DFT results

Crystal  Space group  System  Method  Remark  Result
La4P3Se  I4/mmm  -  optB86b-vdW  -  average DOS within approximately ±0.2 eV of the Fermi level 0.265 states/eV per atom
AuInPd₄  C2/m, no. 12  at 6 GPa  WC  -  average DOS within approximately ±0.2 eV of the Fermi level 0.472 states/eV per atom
AuInSn  F4̄3m, no. 216  on the lattice of InNiSn  DFT-HSE06  -  average DOS within approximately ±0.2 eV of the Fermi level 0.201 states/eV per atom; average electron speed at the Fermi level 13.22 10⁵ m/s
Au₃V  P4/nmm, no. 129  -  DFT (LDA)  -  average DOS within approximately ±0.2 eV of the Fermi level 0.755 states/eV per atom
NbSbTi₂  P4/mmm, no. 123  -  DFT (LDA)  -  average DOS within approximately ±0.2 eV of the Fermi level 0.778 states/eV per atom; average electron speed at the Fermi level 3.248 10⁵ m/s
Ir₂TaTi  Pm, no. 6  on the lattice of ZrTaIr2  SG4  -  average DOS within approximately ±0.2 eV of the Fermi level 0.735 states/eV per atom; average electron speed at the Fermi level 3.143 10⁵ m/s
MgCuPdAu  Pmmm  -  DFT-PBEsol  -  average DOS within approximately ±0.2 eV of the Fermi level 0.206 states/eV per atom; average electron speed at the Fermi level 8.006 10⁵ m/s; Hill shear modulus 58.71 GPa; Young's modulus E in the Hill approximation 154.4 GPa; polarization-averaged intraband plasma energy 5.485 eV; mean ρ_0 × λ over crystal directions 16.28 10⁻¹⁶ Ω m²
Hf2RhNiCu2Al2  P-4m2  -  SG4  -  average DOS within approximately ±0.2 eV of the Fermi level 0.560 states/eV per atom
1T-TiTe2  P-3m1  +1.5% uniaxial strain along [1-100]  r2SCAN+D3(BJ)  -  average DOS within approximately ±0.2 eV of the Fermi level 0.430 states/eV per atom; average electron speed at the Fermi level 3.889 10⁵ m/s; elastic strain energy 1.223 meV/atom; stress along the uniaxial loading direction (positive for tension) 1.067 GPa
1T-vanadium disulfide  -  +2.4% uniaxial strain along [11-20]  DFT (LDA)  -  average DOS within approximately ±0.2 eV of the Fermi level 0.702 states/eV per atom; average electron speed at the Fermi level 3.328 10⁵ m/s; max. atomic spin moment m_s 0.000 μB; spin polarization near the Fermi level 2.63 %
Au₃GaSb₂  I4/mmm, no. 139  on the lattice of Au3InSb2  DFT-r2SCAN  -  average DOS within approximately ±0.2 eV of the Fermi level 0.400 states/eV per atom
NiRuSc₂  P4/mmm, no. 123  at 20 GPa  WC  doubtful  average DOS within approximately ±0.2 eV of the Fermi level 0.396 states/eV per atom; average electron speed at the Fermi level 4.057 10⁵ m/s